Crystal  Functional  Remark  Eth (thermochemical, 0 K) [eV]
reaction VO(NH₂)(g) + e⁻ → VO(g) + NH₂⁺(g) + 2e⁻  ωB97M-V//ωB97X-D3(BJ)  not checked against measurements  14.54